DFT results

## rhombohedral InSnSb2 (R-3m)
LAK results
enthalpy of formation: 0.06 eV/atom